First-principles data

Q: What does r²SCAN give for Nb2MnFe3 in P6_3/mmc?
A: The absorption of a small sphere in water (400 to 700 nm) is 11 μm²/μm³ and the absorption of a small sphere in water (700 to 1350 nm) is 3.3 μm²/μm³.

Q: What does r²SCAN give for BaAuSn2Ge in I4mm?
A: The absorption of a small sphere in water (400 to 700 nm) is 13 μm²/μm³ and the absorption of a small sphere in water (700 to 1350 nm) is 4.1 μm²/μm³.

Task: estimate the r²SCAN result for Zr2As in P-62m.
Answer: absorption of a small sphere in water (400 to 700 nm) 18 μm²/μm³ and absorption of a small sphere in water (700 to 1350 nm) 3.2 μm²/μm³

Q: What does r²SCAN give for AgAu7Ga2Sn2 in I4/mmm?
A: The absorption of a small sphere in water (400 to 700 nm) is 15 μm²/μm³ and the absorption of a small sphere in water (700 to 1350 nm) is 2.2 μm²/μm³.

Q: What does r²SCAN give for La6Rh2In in C2/m?
A: The absorption of a small sphere in water (400 to 700 nm) is 17 μm²/μm³ and the absorption of a small sphere in water (700 to 1350 nm) is 4.7 μm²/μm³.

Task: estimate the r²SCAN result for Ag2GaAl3 in P6_3/mmc.
Answer: absorption of a small sphere in water (400 to 700 nm) 5.7 μm²/μm³ and absorption of a small sphere in water (700 to 1350 nm) 1.5 μm²/μm³

Q: What does r²SCAN give for Sr2Zn3Al in Cm?
A: The absorption of a small sphere in water (400 to 700 nm) is 21 μm²/μm³ and the absorption of a small sphere in water (700 to 1350 nm) is 5.1 μm²/μm³.

Q: What does r²SCAN give for AgAu6Zn5 in Cmmm?
A: The absorption of a small sphere in water (400 to 700 nm) is 18 μm²/μm³ and the absorption of a small sphere in water (700 to 1350 nm) is 0.98 μm²/μm³.

Task: estimate the r²SCAN result for MgZr3Zn2 in P4/mmm.
Answer: absorption of a small sphere in water (400 to 700 nm) 13 μm²/μm³ and absorption of a small sphere in water (700 to 1350 nm) 4.3 μm²/μm³

Task: estimate the r²SCAN result for HfZr2Ru3 in P4/mmm.
Answer: absorption of a small sphere in water (400 to 700 nm) 10 μm²/μm³ and absorption of a small sphere in water (700 to 1350 nm) 4.7 μm²/μm³

Q: What does r²SCAN give for CaTiPd6 in P4/mmm?
A: The absorption of a small sphere in water (400 to 700 nm) is 12 μm²/μm³ and the absorption of a small sphere in water (700 to 1350 nm) is 2.7 μm²/μm³.

Task: estimate the r²SCAN result for ScHfSnC in P63mc.
Answer: absorption of a small sphere in water (400 to 700 nm) 15 μm²/μm³ and absorption of a small sphere in water (700 to 1350 nm) 5.5 μm²/μm³

Task: estimate the r²SCAN result for BaAu2Ga3 in C2/m.
Answer: absorption of a small sphere in water (400 to 700 nm) 18 μm²/μm³ and absorption of a small sphere in water (700 to 1350 nm) 4.3 μm²/μm³

Task: estimate the r²SCAN result for CaLaNi2Al4 in Amm2.
Answer: absorption of a small sphere in water (400 to 700 nm) 17 μm²/μm³ and absorption of a small sphere in water (700 to 1350 nm) 6.9 μm²/μm³

Q: What does r²SCAN give for WRhZn in P4/nmm?
A: The absorption of a small sphere in water (400 to 700 nm) is 9.7 μm²/μm³ and the absorption of a small sphere in water (700 to 1350 nm) is 3.2 μm²/μm³.

Q: What does r²SCAN give for GdMnSi in P4/nmm?
A: The absorption of a small sphere in water (400 to 700 nm) is 14 μm²/μm³ and the absorption of a small sphere in water (700 to 1350 nm) is 4.7 μm²/μm³.

Task: estimate the r²SCAN result for CaLaPd6 in P-6m2.
Answer: absorption of a small sphere in water (400 to 700 nm) 15 μm²/μm³ and absorption of a small sphere in water (700 to 1350 nm) 7.3 μm²/μm³

Q: What does r²SCAN give for TaV2P in Cmcm?
A: The absorption of a small sphere in water (400 to 700 nm) is 12 μm²/μm³ and the absorption of a small sphere in water (700 to 1350 nm) is 4.5 μm²/μm³.

Task: estimate the r²SCAN result for TiNiPdAu in I-4m2.
Answer: absorption of a small sphere in water (400 to 700 nm) 8.3 μm²/μm³ and absorption of a small sphere in water (700 to 1350 nm) 2.6 μm²/μm³

Q: What does r²SCAN give for VMo7 in P4/mmm?
A: The absorption of a small sphere in water (400 to 700 nm) is 9.4 μm²/μm³ and the absorption of a small sphere in water (700 to 1350 nm) is 3.9 μm²/μm³.

Task: estimate the r²SCAN result for La2PdSn3 in Cm.
Answer: absorption of a small sphere in water (400 to 700 nm) 16 μm²/μm³ and absorption of a small sphere in water (700 to 1350 nm) 5.0 μm²/μm³

Q: What does r²SCAN give for Ti2NbGe in P4/mmm?
A: The absorption of a small sphere in water (400 to 700 nm) is 12 μm²/μm³ and the absorption of a small sphere in water (700 to 1350 nm) is 4.5 μm²/μm³.

Task: estimate the r2SCAN+rVV10 result for TiTaS4 in C2/m.
Answer: absorption of a small sphere in water (400 to 700 nm) 19 μm²/μm³ and absorption of a small sphere in water (700 to 1350 nm) 6.8 μm²/μm³

Q: What does r²SCAN give for Co2Ni2Rh in C2/m?
A: The absorption of a small sphere in water (400 to 700 nm) is 11 μm²/μm³ and the absorption of a small sphere in water (700 to 1350 nm) is 3.2 μm²/μm³.

Task: estimate the r²SCAN result for YScAl in Cmcm.
Answer: absorption of a small sphere in water (400 to 700 nm) 16 μm²/μm³ and absorption of a small sphere in water (700 to 1350 nm) 5.1 μm²/μm³

Q: What does r²SCAN give for Y3Pd4As4 in Immm?
A: The absorption of a small sphere in water (400 to 700 nm) is 12 μm²/μm³ and the absorption of a small sphere in water (700 to 1350 nm) is 6.6 μm²/μm³.

Task: estimate the r²SCAN result for HfZrZn2 in P4/mmm.
Answer: absorption of a small sphere in water (400 to 700 nm) 13 μm²/μm³ and absorption of a small sphere in water (700 to 1350 nm) 4.4 μm²/μm³

Q: What does r²SCAN give for ScMnFeSi2 in I-4m2?
A: The absorption of a small sphere in water (400 to 700 nm) is 17 μm²/μm³ and the absorption of a small sphere in water (700 to 1350 nm) is 5.3 μm²/μm³.

Task: estimate the r²SCAN result for Y5AsSe4 in Immm.
Answer: absorption of a small sphere in water (400 to 700 nm) 35 μm²/μm³ and absorption of a small sphere in water (700 to 1350 nm) 12 μm²/μm³

Task: estimate the r²SCAN result for LaHf2N3 in P-3m1.
Answer: absorption of a small sphere in water (400 to 700 nm) 37 μm²/μm³ and absorption of a small sphere in water (700 to 1350 nm) 5.7 μm²/μm³

Q: What does r²SCAN give for cubic Laves phase LaPt2?
A: The absorption of a small sphere in water (400 to 700 nm) is 13 μm²/μm³ and the absorption of a small sphere in water (700 to 1350 nm) is 4.2 μm²/μm³.

Q: What does r2SCAN+rVV10 give for BiSc4Te3 in Cmmm?
A: The absorption of a small sphere in water (400 to 700 nm) is 15 μm²/μm³ and the absorption of a small sphere in water (700 to 1350 nm) is 16 μm²/μm³.